Computed values

With HSE06, we obtain for Ba2PtNi3 (space group R-3m) (-2% [0001] uniaxial strain) a mean atomic volume of 18.5 Å^3/atom.

Calculations on Cs2MgGeS4 (space group I-42m) with B1WC yield a mean atomic volume of 27.7 Å^3/atom.